RPBE run on clean TiN(100) surface with an adsorbed Ni_4 cluster, most stable configuration found, no reaction with the surface (remark: the same calculation in r2SCAN+rVV10 missed its lab check) finished: average adatom–adatom binding energy per atom of the cluster, isolated-adatom reference (positive = attractive) = 0.83 eV, E_detach (one atom to an isolated adatom) = 1.39 eV, per-atom energy with the bulk metal as zero = 1.11 eV, average binding energy per atom of the supported cluster, free-atom reference (positive = bound) = 3.02 eV, reaction energy for dissociation into adsorbed fragments of 2 and 2 atoms = 1.24 eV
DFT (PBEsol) run on In_3 cluster on Si(111):H with each top-layer Si atom bonded to one H, most stable configuration found, no reaction with the surface (remark: the same calculation in r2SCAN+rVV10 missed its lab check; rests on an intact structure that is metastable against reacting with the surface) finished: average adatom–adatom binding energy per atom of the cluster, isolated-adatom reference (positive = attractive) = 0.34 eV, E_detach (one atom to an isolated adatom) = 0.77 eV, average binding energy per atom of the supported cluster, free-atom reference (positive = bound) = 1.43 eV
r2SCAN+rVV10 run on Mo4 supported on trimethylsilylated α-cristobalite SiO2(101) with OSiMe3 and OH surface densities of 2.4 and 2.4 nm⁻², respectively, most stable configuration found, no reaction with the surface (remark: this method missed its lab check; an atom lies within the surface; may include a change of the surface itself; rests on an intact structure that is metastable against reacting with the surface) finished: average adatom–adatom binding energy per atom of the cluster, isolated-adatom reference (positive = attractive) = 1.98 eV, E_detach (one atom to an isolated adatom) = 3.50 eV
r2SCAN+rVV10 run on Zn ad-cluster of 6 atoms on Ru(0001), most stable configuration found, no reaction with the surface (remark: this method missed its lab check; a larger cell may hold a lower, longer shape; the program warned about an electronic state) finished: average adatom–adatom binding energy per atom of the cluster, isolated-adatom reference (positive = attractive) = 0.16 eV, E_detach (one atom to an isolated adatom) = 0.37 eV